[HSEsol] VAu₅ (space group P2/m), +1.5% biaxial strain in (001), no Poisson relaxation: magnetic moment = 0.00 μ_B/atom
[WC] L12 VPd₃, +2.25% [111] uniaxial strain (remark: not the ground state; doubtful): magnetic moment = 0.31 μ_B/atom
[r2SCAN] CoV (space group Pm-3m): magnetic moment = 0.98 μ_B/atom
[AM05] PtCo₂Pd (space group P4mm): magnetic moment = 1.02 μ_B/atom
[r2SCAN] rock-salt CrN (space group Fm-3m): magnetic moment = 1.47 μ_B/atom
[LDA] MnSeF (space group P3m1), strained +1.5% in shear between [11-20] and [1-100]: magnetic moment = 1.33 μ_B/atom
[rev-vdW-DF2] Cr3Fe3Ir2N2 (space group Fmmm) (remark: doubtful): magnetic moment = 0.27 μ_B/atom
[HSE06] FeCo₃Al₂ (space group P4/mmm): magnetic moment = 0.93 μ_B/atom